Computed values

Calculations on Mn3S2Te (P63mc) with PBEsol yield a V/N of 23.8 Å^3/atom.